DFT results

In2N4ScY (P2/m), neutral point defect V_In (site 1 of 2), 32-atom cell, from the pure elements
functional: DFT-HSE06
remark: doubtful: it includes the strain energy of another functional's geometry
formation enthalpy: 6.55 eV

NTi3 (P6322), neutral point defect V_Ti, 24-atom cell, N-rich
functional: DFT-r2SCAN
formation enthalpy: 2.40 eV

Ag2AuGaLa4 (R-3m), (10-10)-oriented surface, 4.6 Å film
functional: DFT-PBEsol
remark: doubtful
DOS within ~0.2 eV of E_F: 1.285 states/eV per atom

Cu3Ir (P4/nmm)
functional: PET-OMat-S (machine-learned potential)
formation enthalpy: 0.04 eV atom⁻¹